At the ωB97M-V//r²SCAN+rVV10 level, the reaction Y* + F* + Hhfac(g) → Y(hfac)* + HF(g) at the added Y atom (originally bonded to 6 F) on YF3(010) with a single YF3 unit added (1.66 nm² cell) (remark: not checked against measurements) shows a ligand uptake energy (negative = exothermic) of -0.62 eV.
At the PBEsol ΔSCF on HSE06 geometries level, a Zr atom (bonded to 5 O at 2.05 to 2.14 Å; 2.5 Å from the defect's centre; 0.9 Å into the amorphous ZrO2 from the interface) at an O vacancy (charge -1; spin moment 1 μB; 1.9 Å into the amorphous ZrO2 from the interface) in a stack of a-ZrO2/a-Al2O3 stack (remark: atoms' shifts narrowly missed their lab check; one small model of the interface; the mean of any spin-split line; includes a move of the unpaired electrons, which photoemission may not show) shows a defect-induced shift in the Zr 3d binding energy of the same atom of -1.72 eV.
According to r²SCAN-D4/SMD//B3LYP-D4 with 12 explicit outer waters, the one-electron, one-H⁺ reduction of [WOCl(OH)2(H2O)2] to [WCl(OH)3(H2O)2] in aqueous solution (remark: the method's mean absolute error on like measurements is 0.30 V) has a standard reduction potential E° versus the standard hydrogen electrode of -0.81 V.
According to BEEF-vdW on rev-vdW-DF2 geometries, an ordered monolayer of the phosphonic acid C6H2F5O3P (R-PO(OH)2 → RPO3H* + ½ H2, R = pentafluorophenyl) on clean Ru(0001) (3.17 molecules per nm², 2 per cell) (remark: not checked against measurements) has an average reaction energy per adsorbate (uncoated surface and gas as reference, negative = favourable) of -1.86 eV and a surface work function prior to functionalisation of 5.23 eV.
According to PBEsol on HSE06 geometries, Li(Ga)–Mn(Ga) in wurtzite gallium mononitride (#186) (charge 0, spin 1, about Cs symmetry, nucleus: Ga with 4 N at 1.92 to 2.03 Å, 3.19 Å from the atom with the most spin, mean of 2 alike) has a nuclear quadrupole coupling constant (NQCC) of gallium-69 of 22.3 MHz and a local spin population from Voronoi analysis of 0.010 electrons.
At the rev-vdW-DF2 on r²SCAN+rVV10 geometries level, one selenium atom on suspended defect-free monolayer 1H-MoS2 (remark: r2SCAN+rVV10 missed the one such barrier measured; bonds of the sheet break open; the guest pulls one of the sheet's atoms from its place; partly strain, at r2SCAN+rVV10's lattice constant) shows an energy at the translocation transition state referenced to the gas-phase atom of 4.96 eV.
According to r²SCAN+rVV10//rev-vdW-DF2, the SiHCl2–Cl bond-breaking step SiHCl3* → SiHCl2* + Cl* on Si-terminated t-WSi2(112) with 4.0 N(CH3)2 nm⁻² preadsorbed (1.24 nm² cell) (remark: the same calculation in rev-vdW-DF2 missed its lab check on clean surfaces' barriers; the barrier may be too low, as DFT didn't follow the whole path) has an energy barrier for the surface reaction from the adsorbed initial state of 1.11 eV, a transition-state energy relative to the separately adsorbed products of 1.89 eV and a transition-state energy relative to the gas-phase reactant of 0.72 eV.
At the HSE level, S on O's site next to W on Hf's site in monoclinic HfO2 (P21/c) (in its lowest form at each charge) (remark: not checked against measurements) shows a defect relaxation volume for q = 0 of 1.4 Å3.
At the r²SCAN level, Os on Ge's site in rutile GeO2 (P42/mnm) (in its lowest form at each charge) (remark: the spin is unsure; not checked against measurements) shows a (2+/1+) charge transition level above the VBM of 0.33 eV, a shift per unit pressure of the (+2/+1) defect level measured from the valence band edge, E_T − E_V of 2 meV/GPa and a linear pressure coefficient of E_CBM − ε(+2/+1) of 49 meV/GPa.
At the r²SCAN level, a single Br atom inserted into amorphous Ta2N (mean over cells, most stable site half filled in equilibrium with ideal Br2 gas) (remark: not checked against measurements; a cell of the glass isn't fully settled; a most stable site has a host atom moved to another place, and a lower one may have been missed; a site's energy may be too low, if the glass itself settled; a learned potential made the glass) shows a log₁₀(p/bar) of the gas at 25 °C of 15.2, a log₁₀(p/bar) of the gas at 100 °C of 14.0 and a log₁₀(p/bar) of the gas at 400 °C of 11.9.
According to HSE, Mg(In)–V(In) in c-diindium trioxide (on the In site with 6 O neighbours at a mean 2.18 Å and the In site with 6 O neighbours at a mean 2.19 Å, net spin 2 μB at charge 0 and 1 μB at charge -1) (remark: one vibration describes it poorly; such values missed their lab check) has a Huang–Rhys factor in charge state 0, starting from the geometry of charge state -1 of 47, an effective phonon frequency ħΩ for charge state 0 in the 0/-1 configuration coordinate diagram of 24 meV and an effective phonon frequency ħΩ for charge state -1 in the 0/-1 configuration coordinate diagram of 29 meV.
According to GGA-PBEsol, a single W adatom on Al(111) with Pt in a quarter of its top layer (remark: not checked against measurements; the search for paths was incomplete; a lower site may have been missed; the adatom is metastable, as it's lower once it enters or rearranges the surface; it may sink or react before it hops; a saddle lies slightly off the traced path; the added element's arrangement is assumed) has a surface exchange barrier of 0.003 eV.